{"compound": "Au2In2SnBi", "space_group": "R3m", "system": "(11-20) surface, 9.3 Å film", "method": "GGA-PBEsol", "DOS near E_F (about ±0.2 eV) [states/eV per atom]": 0.526}
{"compound": "Cr1 N4 V2 W1", "space_group": "P-6m2", "system": "Vac_N^{0} center (next to 3 Cr and 3 V), vs. pure elements, 32 atoms/cell", "method": "r²SCAN", "ΔE_f [eV]": 2.13}
{"compound": "Co5 Nb1 Ti4", "space_group": "P4/mmm", "system": "(110) slab, slab thickness = 8.2 Å", "method": "r²SCAN", "remark": "doubtful", "work function φ [eV]": 4.18}
{"compound": "Al5 Ir1 Ni2 Rh2", "space_group": "R3m", "method": "PET-OMat-S (machine-learned potential)", "V/N [A^3/atom]": 13.1}
{"compound": "Sn4Ge3Si5", "space_group": "Pmm2", "system": "neutral Ge vacancy (site 2 of 3), 24-atom cell, from the pure elements", "method": "HSE", "remark": "doubtful: it includes the strain energy of another functional's geometry", "ΔE_f [eV]": 1.67}
{"compound": "ordered IrAsTe0.5Se0.5", "space_group": "P21", "method": "r²SCAN", "orientationally averaged effective hole mass (harmonic average) [m_0]": 0.412, "median energy of optical transitions [eV]": 3.830, "IrAsTe–IrAsSe mixing energy (P213 endmembers as reference) [meV per atom]": 26.94}
{"compound": "Al1 Ca1 Mg1", "space_group": "C2/m", "system": "V_Al^{0} center, 36 atoms/cell", "method": "r2SCAN+D4", "DOS near E_F (about ±0.4 eV) [states/eV per atom]": 0.524}
{"compound": "Ca2LaGa6", "space_group": "P-31m", "system": "neutral Ga vacancy, 54-atom cell", "method": "HSEsol", "DOS near E_F (about ±0.4 eV) [states/eV per atom]": 0.399}
{"compound": "Mo3 Si2 V3", "space_group": "R32", "system": "(10-10) slab, slab thickness = 3.9 Å", "method": "r2SCAN+D3(BJ)", "surface energy per unit area [J/m^2]": 3.30}
{"compound": "Ge1 O2", "space_group": "Pna21", "system": "(010) slab, slab thickness = 14.3 Å", "method": "HSE", "theoretical lowest direct band-gap energy E_dir [eV]": 4.057, "expt.": "bulk Ge1 O2 (rutile, P42/mnm): band gap 4.68 eV"}
{"compound": "Cu2 S2 Si1 Te2 Zn1", "space_group": "Fmm2", "system": "Se_S center, substituted fraction x = 1/8", "method": "HSE", "theoretical width of the largest electronic gap close to E_F [eV]": 0.972, "theoretical highest occupied to lowest unoccupied eigenvalue gap [eV]": 0.972}
{"compound": "Hf6 Ir5 Rh1", "space_group": "P-1", "system": "Hf_i^{0} center, 24 atoms/cell", "method": "r2SCAN+SOC", "DOS near E_F (about ±0.4 eV) [states/eV per atom]": 0.482}
{"compound": "Ag4 La5", "space_group": "C2/m", "system": "(010) slab, slab thickness = 4.0 Å", "method": "GGA-PBEsol", "work function φ [eV]": 2.82}
{"compound": "Al2 O6 Sr1 Ti1", "space_group": "C2/c", "method": "HSE", "remark": "doubtful: it includes the strain energy of another functional's geometry", "enthalpy of formation [eV/atom]": -3.18}
{"compound": "As1 Bi1 Ca2 Cd1", "space_group": "Cmc21", "system": "(100) slab, slab thickness = 8.9 Å", "method": "HISS+SOC", "ionization potential [eV]": 3.82}
{"compound": "CoCl3", "space_group": "R-3", "system": "sheet, 1 layer", "method": "LDA", "ionization potential [eV]": 6.64}
{"compound": "BaPbMgF6", "space_group": "Cmcm", "method": "SevenNet-0 (machine-learned potential)", "remark": "doubtful: the cell and its end members may not have kept one structure", "Ba2MgF6–Pb2MgF6 mixing energy (I4/mmm endmembers as reference) [meV per atom]": -18.24}
{"compound": "In1 Sc1 Te3", "space_group": "Cc", "system": "Bi_Te center (next to 1 In and 2 Sc), substituted fraction x = 1/18", "method": "rVV10", "substitutional energy [eV]": 1.57}
{"compound": "F1 Na3 Te1", "space_group": "Pm-3m", "method": "PBEsol+D3(BJ)", "theoretical width of the largest electronic gap close to E_F [eV]": 2.411, "theoretical highest occupied to lowest unoccupied eigenvalue gap [eV]": 2.411}
{"compound": "ordered Hf0.25Ti0.75N", "space_group": "C2/m", "system": "Zr_Ti center (site 2 of 3), substituted fraction x = 1/18", "method": "r²SCAN", "DOS near E_F (about ±0.4 eV) [states/eV per atom]": 0.400}
{"compound": "As2 Cs1 K1 P1", "space_group": "Fmmm", "system": "S_As center, substituted fraction x = 1/12", "method": "HSE", "remark": "doubtful", "theoretical width of the largest electronic gap close to E_F [eV]": 0.506}
{"compound": "Y-124 (Ba2YCu4O8)", "system": "Co_Cu center (site 1 of 2), 12.5% Co doping", "method": "r²SCAN", "remark": "doubtful: the cells may be in different spin or electronic states, so their differences needn't come from the stated change", "DOS near E_F (about ±0.4 eV) [states/eV per atom]": 0.151}
{"compound": "ordered Mg1.5Hg0.5OS", "space_group": "C2", "method": "TPSS", "electron band mass [m_0]": 0.23}
{"compound": "Al1 Co3 Ge4 Y2", "space_group": "P-4m2", "method": "GGA-PBEsol", "a-axis lattice constant [Å]": 3.989, "lattice parameter c [Å]": 9.986}